La3YO (Pm-3m) was studied in PBEsol, where its Poisson's ratio (Hill average) equals 0.261, its longitudinal speed of sound in a polycrystal equals 3.939 km/s, its transverse speed of sound in a polycrystal equals 2.240 km/s and its elastic Debye temperature equals 248.9 K.
Within HSE06, PbSn intermetallic (R-3m) (-2% [1-100] uniaxial strain) is found to have a density of states within about 0.2 eV of the Fermi level of 0.134 states/eV per atom, an energy relative to the unstrained cell of 1.824 meV/atom and a uniaxial stress, positive in tension of -0.829 GPa.